Task: estimate the r²SCAN result for Rb2HgS2 (space group Ibam).
Answer: magnetization M 0.0 μ_B/atom

Q: What does PBE give for GdIr2Sn (space group Fm-3m)?
A: The volumetric mass density is 14.43 g/cc, the energy above the convex hull of competing phases is 267 meV/atom, the cohesion energy is 5.77 eV atom⁻¹ and the electronic density of states at the Fermi level N(EF) is 0.90 per eV per atom.